* Ga3P3H2, freestanding sheet: r²SCAN (remark: doubtful) ionization potential 3.62 eV
* WS2, sheet: PBE0@PBE ionization potential 6.30 eV
* MoW3Se8, sheet, on the lattice of MoW3S8: HSEsol ionization potential 5.49 eV
* Ga2TeSe, freestanding sheet: r²SCAN (remark: doubtful) ionization potential 5.87 eV
* InBr, freestanding sheet: TPSS ionization potential 4.92 eV
* Mg2Cd2I5Cl3, freestanding sheet, in-plane strain: +1%, biaxial: HSE06 ionization potential 6.82 eV
* Mo2S3Te, freestanding sheet: PBEsol ionization potential 5.38 eV
* PbMnCl2I2, freestanding sheet, in-plane strain: +2.4%, biaxial: revPBE ionization potential 5.81 eV